DFT results

crystal	case	method	remark	reactive adsorption energy from the gas (negative if exothermic) [eV]
CF3COOH adsorbed on the clean α-Al2O3(0001) surface	coverage 0.73 per nm², reacted: split into C2O2F3 (on Al) and H (on O), 1 O-H bond opened	ωB97M-V//r2SCAN+rVV10	not checked against measurements; other products may be lower	-2.53
HfI4 adsorbed on hydroxylated monoclinic HfO2(-111), with 2.3 terminal OH and 2.3 bridging OH per nm²	coverage 0.76 per nm², reacted: split into HfI3 (on Hf and O) and I (on Hf), 1 Hf-I bond opened	rev-vdW-DF2//r2SCAN+rVV10	not checked against measurements; other products may be lower	-2.72
Ni(PF3)4 adsorbed on the bare (111) facet of Cu	coverage 1.14 per nm², reacted: split into NiP3F9 (on Cu) and PF3 (on Cu), 1 Ni-P bond opened	r2SCAN+rVV10	this method missed its lab check; other products may be lower	-1.92
TMA on the clean Ru(10-10) surface	coverage 1.09 per nm², reacted: split into AlCH3 (on Ru) and 2 × CH3 (on Ru), 2 Al-C bonds opened	rev-vdW-DF2	the same calculation in r2SCAN+rVV10 missed its lab check; counts from the monomer, though the vapour can be largely dimers; other products may be lower	-3.57
SiHCl3 adsorbed on silicon (100)-(2×1) with one OH and one H on every dimer, the OH groups lined up on the same side of the row	coverage 0.85 per nm², reacted: split into SiOH2Cl2 (with OH from the surface, unbound) and Cl (on Si), 1 Si-Cl bond opened	HSE06-D3//r2SCAN+rVV10	not checked against measurements; other products may be lower	-0.97
Zr(NEt2)4 adsorbed on α-cristobalite SiO2(101) with 4.9 single silanols per nm²	coverage 0.61 per nm², reacted: ZrC16H42N4 (with H2 from the surface, on O)	rev-vdW-DF2//r2SCAN+rVV10	the same calculation in r2SCAN+rVV10 missed its lab check; other products may be lower	-2.28
HfCp2Me2 adsorbed on bare θ-TaN(0001), ending in Ta	coverage 1.12 per nm², reacted: split into HfC11H13 (on Ta) and CH3 (on Ta), 2 Hf-C bonds opened and 1 Hf-H bond formed	rev-vdW-DF2	the same calculation in r2SCAN+rVV10 missed its lab check; the surface is metastable, as it has a lower form; other products may be lower	-4.56
XeF2 adsorbed on Ir(111), with a quarter layer of O in fcc hollows (2×2)	coverage 0.98 per nm², reacted: split into Xe (on Ir) and 2 × F (on Ir), 2 Xe-F bonds opened	r2SCAN+rVV10	not checked against measurements; other products may be lower	-4.50
HBr on the bare GaN(10-10) surface	coverage 1.01 per nm², reacted: split into Br (on Ga) and H (on N), 1 Br-H bond opened	r2SCAN+rVV10	not checked against measurements; other products may be lower	-3.30
tBuCOOH adsorbed on bare TiN(100)	coverage 0.86 per nm², reacted: split into C5H9O2 (on Ti) and H (on Ti), 1 O-H bond opened	r2SCAN+rVV10	this method missed its lab check; other products may be lower	-2.58
H2S adsorbed on the bare (110) facet of Mo	coverage 0.89 per nm², reacted: split into S (on Mo) and 2 × H (on Mo), 2 S-H bonds opened	r2SCAN+rVV10	this method missed its lab check; other products may be lower	-4.90
trisilylamine adsorbed on bare Si0.5Ge0.5(100), with buckled dimers (p(2×2))	coverage 0.82 per nm², reacted: split into SiH3 (on Ge) and Si2NH6 (on Si), 1 Si-N bond opened	r2SCAN+rVV10	this method missed its lab check; one random arrangement of the alloy; other products may be lower	-2.08